First-principles data

Calculations on InBiCl₆ (P312) with HSE06+D3 yield a computed minimum direct band gap of 4.741 eV.
With Tersoff (force field), we obtain for BeO (Pm-3n) (remark: without LO-TO splitting) a highest Γ-point phonon frequency of 1275 1/cm. When BeO (bromellite, P63mc) is measured, the highest zone-centre phonon is 1097 cm⁻¹ (Raman).
With r²SCAN, we obtain for Li₃Te₂ (P3̄m1) a cell volume per atom of 23.7 Å³/atom.
Calculations on sphalerite-type cadmium selenide (-1.5% isotropic strain within the (111) plane) with r²SCAN yield a length of lattice vector a of 6.105 Å, a crystallographic density Dx of 5.589 g/cm^3, a nearest-neighbor distance averaged over all atoms of 2.642 Å, a distance from cadmium to the closest atom in its first coordination shell of 2.642 Å, a largest Cd–ligand distance in the first coordination shell of 2.650 Å and an εzz (z normal to the (111) plane) of 1.358 %. Experimentally, unstrained CdSe (zinc blende, F-43m) has a = 6.077 Å (perpendicular to surface, X-ray diffraction) and a density of 5.66 g/cm³.
Calculations on Lu₂S₂Te (Immm) with PBEsol yield a mh* (harmonic average over directions) of 0.292 m₀, a Hill shear modulus of 28.15 GPa, an E_VRH of 71.34 GPa, a VRH Poisson's ratio of 0.267 and a polycrystalline longitudinal elastic wave velocity vl of 3.659 km s⁻¹.
Calculations on ZrCoSi₂ (R3̄m) with r²SCAN yield a room-temperature resistivity of 22.4 micro-ohm cm.
Calculations on magnesium orthogermanate (Fd3̄m) (under 6 GPa) with HSE06@PBE yield a computed VBM–CBM gap of 5.40 eV. In the lab, Mg2GeO4 (spinel, Fd-3m) shows an optical gap of 5.1 eV (film, spectroscopic ellipsometry).
With r2SCAN+rVV10, we obtain for Ag8BC3 (Pm-3m) (remark: doubtful: it includes the strain energy of another functional's geometry) an energy relative to the composition-weighted average of Ag₂B and Ag₂C in their Fm3̄m forms of -1.433 meV/atom.
With r²SCAN, we obtain for ScMnAsO (P4/nmm) (+1% biaxial strain in the (001) plane) a length of lattice vector a of 3.847 Å, a c-axis length of 8.422 Å, a crystallographic density Dx of 5.084 g/cm^3, a nearest-neighbor distance averaged over all atoms of 2.309 Å, a distance from arsenic to the closest atom in its first coordination shell of 2.493 Å and a largest As–ligand distance in the first coordination shell of 2.493 Å.
Calculations on Ba2Te2SeS (P1) (+1.2% biaxial strain in the (001) plane) with GW (G₀W₀@r2SCAN) yield a computed minimum direct band gap of 2.148 eV.
Calculations on fluorite hafnium oxide with r2SCANh yield a computed minimum direct band gap of 5.167 eV. As measured, HfO2 (phase not stated) has a smallest direct gap of 5.9 eV.
Calculations on YLuHgO2 (I4mm) with PBEsol yield a bulk modulus K of 85 GPa.
With r²SCAN, we obtain for Zn₄SSe₂Te (Cmmm) a softest optical mode frequency at q = 0 (negative if unstable) of -92.15 1/cm.
With PBEsol+D3(BJ)-ATM, we obtain for CsAgMgTe2 (I-4m2) (+3% uniaxial strain along [100], other dimensions held) a ΔE vs. the undeformed cell of 4.778 meV/atom and a longitudinal stress in uniaxial tension (+) or compression (−) of 1.664 GPa.
With HSE06+D3(BJ), we obtain for Sc2In2Se5S (Cm) an electron band mass of 0.21 m₀.
Calculations on K2MnCl4Br2 (I4/mmm) with r²SCAN yield a softest optical mode frequency at q = 0 (negative if unstable) of -27.17 1/cm.